1. clean Rh(111) surface, surface Rh atom (bonded to H and 9 Rh, and to C of the adsorbate; 0.1 Å above the adsorbate-free surface's top heavy atom) beside reacted AlMe2Cl (split into CH3AlCl (on Rh) and CH3 (on Rh)), at a coverage of 1.01/nm²: r2SCAN+rVV10 (remark: other products may be lower) bonded Rh–H distance 1.83 angstrom, shortest Rh–Rh bond 2.63 angstrom, length of the longest rhodium–rhodium bond 2.74 angstrom, d(Rh–C_ads) 2.31 angstrom